Calculated properties

ScAu5 (P-62m), Cu-for-Au substitution (next to 10 Au and 2 Sc), 1/30 substitution
functional: PBEsol
substitution energy: 0.17 eV

LiTlZnSe2 (010) (C2/m), 4.1 Å thick film
functional: HSE06
mean distance to the nearest neighbour: 2.498 Å
distance between the film's outermost nuclei: 2.438 Å
shortest distance between two atoms: 2.331 Å

SbTe (P-3m1), Be substituting for Sb (site 2 of 3), 1 in 18
functional: MACE-MPA-0 (machine-learned potential)
remark: doubtful: it includes the strain energy of another functional's geometry
substitution energy: 0.56 eV

IrCoAl2 (P4/mmm)
functional: PBEsol
density of states within about 0.4 eV of the Fermi level: 0.348 states/eV per atom
spin polarisation near the Fermi level: 8.31 %
largest spin moment on one atom: 0.321 μB

AuCu5 (Cmmm)
functional: PET-OMat-S (machine-learned potential)
volume: 12.9 Å³ per atom

4H-silver monoiodide (P63mc), freestanding sheet, 1 layer thick
functional: rVV10
electron effective mass: 0.37 electron masses

Y3Ge5 (P-62c), Lu substituting for Y, 1 in 12
functional: PET-OMat-S (machine-learned potential)
substitution energy: 0.33 eV

RhCo8 (I4/mmm), neutral Rh-on-Co antisite defect (next to 11 Co and 1 Rh), 27-site supercell
functional: r²SCAN
density of states within about 0.4 eV of the Fermi level: 0.807 states/eV per atom
spin polarisation near the Fermi level: -63.00 %
largest spin moment on one atom: 1.982 μB